Simulation summary

Crystal & Case & Method & Remark & E_abs(H) vs. ½ H2(g) (exothermic if < 0) [eV] & ΔE relative to on-surface H [eV] \\
\hline
interstitial H atom in the subsurface layers of the Ni/Si-terminated NiSi(111) slab & axes b < a < c, 1.3 H atoms/nm², most stable site 2.15 to 4.3 Å deep & r2SCAN+rVV10 on rescaled rev-vdW-DF2 geometries & the same calculation in rev-vdW-DF2 missed its lab check on pure metals & 0.84 & 1.61 \\